Computed values

GaKOSe (#25)
functional: DFT (LDA)
electronic DOS in a window of about ±0.2 eV centered on the Fermi energy: 0.208 states/eV per atom
average band velocity magnitude at E_F: 3.838 10⁵ m/s

NiCo₃Zr₂ (#166)
functional: rVV10
electronic DOS in a window of about ±0.2 eV centered on the Fermi energy: 1.341 states/eV per atom

manganese distannide (#140), (110)-plane biaxial strain: +2.4%
functional: LAK
electronic DOS in a window of about ±0.2 eV centered on the Fermi energy: 0.530 states/eV per atom
spin polarisation in the vicinity of the Fermi level: -30.37 %
largest local magnetic moment (spin contribution): 3.804 Bohr magnetons
experiment: unstrained MnSn2 (I4/mcm): ordered moment 2.33 μB (for Mn)

Ti2N2Se (P-3m1), on the lattice of Ti2N2S
functional: DFT (LDA)
electronic DOS in a window of about ±0.2 eV centered on the Fermi energy: 0.130 states/eV per atom

Ti₂SiN (#166)
functional: r2SCAN+SOC
electronic DOS in a window of about ±0.2 eV centered on the Fermi energy: 0.645 states/eV per atom
average band velocity magnitude at E_F: 4.247 10⁵ m/s

ZrFePd2 (I4/mmm)
functional: DFT-PBEsol
electronic DOS in a window of about ±0.2 eV centered on the Fermi energy: 0.722 states/eV per atom
average band velocity magnitude at E_F: 3.743 10⁵ m/s
spin polarisation in the vicinity of the Fermi level: -57.54 %
polycrystalline shear modulus in the Voigt-Reuss-Hill approximation: 71.19 GPa
modulus of elasticity (Hill average): 188.3 GPa
C11: 219.7 GPa

CuCa₈ (#225)
functional: SG4
remark: doubtful
electronic DOS in a window of about ±0.2 eV centered on the Fermi energy: 1.232 states/eV per atom

titanium diselenide (#166)
functional: DFT (LDA)
electronic DOS in a window of about ±0.2 eV centered on the Fermi energy: 0.331 states/eV per atom
average band velocity magnitude at E_F: 4.481 10⁵ m/s

Cu₄PdSr (#187), (0001)-plane biaxial strain: -1.5%
functional: DFT-HSE06
electronic DOS in a window of about ±0.2 eV centered on the Fermi energy: 0.229 states/eV per atom

Ga₂In (#139), (001)-plane biaxial strain: +1%
functional: DFT-PBEsol
electronic DOS in a window of about ±0.2 eV centered on the Fermi energy: 0.414 states/eV per atom
average band velocity magnitude at E_F: 13.47 10⁵ m/s

γ-SnCu₃ (#225), at 12 GPa
functional: DFT-PBEsol
electronic DOS in a window of about ±0.2 eV centered on the Fermi energy: 0.197 states/eV per atom
average band velocity magnitude at E_F: 12.93 10⁵ m/s

Ga₂Fe₅Si (#139), (001)-plane biaxial strain: +1.5%
functional: r2SCAN-L
electronic DOS in a window of about ±0.2 eV centered on the Fermi energy: 0.675 states/eV per atom
spin polarisation in the vicinity of the Fermi level: 58.81 %
largest local magnetic moment (spin contribution): 2.169 Bohr magnetons

Mn2CoPb (F-43m)
functional: vdW-DF2
electronic DOS in a window of about ±0.2 eV centered on the Fermi energy: 1.163 states/eV per atom
average band velocity magnitude at E_F: 2.200 10⁵ m/s
spin polarisation in the vicinity of the Fermi level: -54.81 %
largest local magnetic moment (spin contribution): 3.493 Bohr magnetons

Pd₃CaSi₂ (#191)
functional: rMS-RPBEl
electronic DOS in a window of about ±0.2 eV centered on the Fermi energy: 0.472 states/eV per atom

Al₅Zn₃Sr₂ (#115)
functional: WC
remark: doubtful
electronic DOS in a window of about ±0.2 eV centered on the Fermi energy: 0.352 states/eV per atom

VHf₃N (#221), same cell size and shape as Hf₃TaN
functional: r2SCAN+rVV10
electronic DOS in a window of about ±0.2 eV centered on the Fermi energy: 0.698 states/eV per atom
largest local magnetic moment (spin contribution): 0.001 Bohr magnetons

Co₂VGe (#225)
functional: DFT-HSE06
electronic DOS in a window of about ±0.2 eV centered on the Fermi energy: 0.310 states/eV per atom
spin polarisation in the vicinity of the Fermi level: 100 %
C13: 181.1 GPa
C33: 277.2 GPa
C44: 37.43 GPa
largest local magnetic moment (spin contribution): 1.355 Bohr magnetons

L12 GaFe₃ (#221)
functional: DFT-r2SCAN
electronic DOS in a window of about ±0.2 eV centered on the Fermi energy: 0.401 states/eV per atom
average band velocity magnitude at E_F: 3.575 10⁵ m/s
spin polarisation in the vicinity of the Fermi level: -43.42 %
polycrystalline shear modulus in the Voigt-Reuss-Hill approximation: 57.70 GPa
modulus of elasticity (Hill average): 155.5 GPa
C11: 190.7 GPa

Ni₄Pt₃Co (#44)
functional: DFT-HSE06
electronic DOS in a window of about ±0.2 eV centered on the Fermi energy: 0.337 states/eV per atom
spin polarisation in the vicinity of the Fermi level: -43.14 %
largest local magnetic moment (spin contribution): 2.377 Bohr magnetons

AuCaBa₆ (#139)
functional: DFT-PBEsol
electronic DOS in a window of about ±0.2 eV centered on the Fermi energy: 1.333 states/eV per atom

ordered CdSnSe₀.₅S₁.₅ (#139)
functional: DFT-r2SCAN
electronic DOS in a window of about ±0.2 eV centered on the Fermi energy: 0.157 states/eV per atom

RhNi3Al4 (P4/mmm)
functional: DFT (LDA)
electronic DOS in a window of about ±0.2 eV centered on the Fermi energy: 0.501 states/eV per atom

PtRuP (#216), (110)-plane biaxial strain: +1%
functional: DFT-r2SCAN
electronic DOS in a window of about ±0.2 eV centered on the Fermi energy: 0.335 states/eV per atom
average band velocity magnitude at E_F: 8.682 10⁵ m/s
energy relative to the unstrained structure: 2.989 meV/atom
mean in-plane normal stress in the tension-positive convention: 3.387 GPa

YGe₂ (#141), (001)-plane biaxial strain: -1%
functional: DFT-HSE06
electronic DOS in a window of about ±0.2 eV centered on the Fermi energy: 0.309 states/eV per atom
energy relative to the unstrained structure: 2.371 meV/atom
mean in-plane normal stress in the tension-positive convention: -1.540 GPa

Pd₃SeS₃Te₂ (#156)
functional: vdW-DF3-opt2
electronic DOS in a window of about ±0.2 eV centered on the Fermi energy: 0.471 states/eV per atom

Nb₂As₂P (#8), same cell size and shape as Mo₂As₂P
functional: DFT-r2SCAN
electronic DOS in a window of about ±0.2 eV centered on the Fermi energy: 0.601 states/eV per atom

Sn₂ZnNiU₂ (#187), (0001)-plane biaxial strain: +1%
functional: DFT-r2SCAN
electronic DOS in a window of about ±0.2 eV centered on the Fermi energy: 0.803 states/eV per atom
spin polarisation in the vicinity of the Fermi level: 40.02 %
largest local magnetic moment (spin contribution): 2.885 Bohr magnetons
energy relative to the unstrained structure: 1.749 meV/atom
mean in-plane normal stress in the tension-positive convention: 1.556 GPa

ordered Hf₀.₅Ti₀.₅Cl₃ (#225)
functional: PBEsol+SOC
electronic DOS in a window of about ±0.2 eV centered on the Fermi energy: 0.592 states/eV per atom
largest local magnetic moment (spin contribution): 1.411 Bohr magnetons
largest absolute orbital contribution to an atom's magnetic moment: 0.073 Bohr magnetons

Ni₄PtPd₂Co (#123)
functional: DFT-PBEsol
electronic DOS in a window of about ±0.2 eV centered on the Fermi energy: 1.437 states/eV per atom
spin polarisation in the vicinity of the Fermi level: -69.73 %
largest local magnetic moment (spin contribution): 1.911 Bohr magnetons
orbital contribution to the magnetic moment of the most magnetic element: 0.093 Bohr magnetons
polycrystalline shear modulus in the Voigt-Reuss-Hill approximation: 95.32 GPa
modulus of elasticity (Hill average): 250.7 GPa

Ag (Im-3m)
functional: DFT-r2SCAN
electronic DOS in a window of about ±0.2 eV centered on the Fermi energy: 0.271 states/eV per atom
average band velocity magnitude at E_F: 14.43 10⁵ m/s
C11: 94.43 GPa
C12: 103.9 GPa
C44: 57.08 GPa

ZrTa3C3Si (R3m)
functional: DFT-PBEsol
electronic DOS in a window of about ±0.2 eV centered on the Fermi energy: 0.470 states/eV per atom

Pd₃Pt₃Fe (#8), same cell size and shape as FeCo₃Pd₃
functional: DFT-r2SCAN
electronic DOS in a window of about ±0.2 eV centered on the Fermi energy: 0.879 states/eV per atom
spin polarisation in the vicinity of the Fermi level: -13.77 %
largest local magnetic moment (spin contribution): 3.247 Bohr magnetons